DFT results

Hf4CN3 [No. 65], V_Hf (q = 0) center (next to 1 C and 5 N), 32-atom cell | DFT (r2SCAN) | density of electronic states g(E) within roughly 0.4 eV on either side of the Fermi level 0.205 states/eV per atom